Simulation summary

Q: What does DFT (r2SCAN) give for an O atom (bonded to 1 In, 1 Ga and 1 Zn; 2.98 Å from the defect) at interstitial H (charge +1; as a hydroxyl; nearest metals Ga at 2.4 Å, In at 2.6 Å, Zn at 3.2 Å, Zn at 3.4 Å and Ga at 3.8 Å) in low-density non-crystalline InGaZnO4 (mass density 5.24 g/cm³) (remark: such values missed their lab check; a learned potential made the glass; the structure isn't a minimum in HSE06)?
A: The ¹⁷O quadrupolar coupling constant C_Q is 6.01 MHz and the quadrupole asymmetry parameter η is 0.34.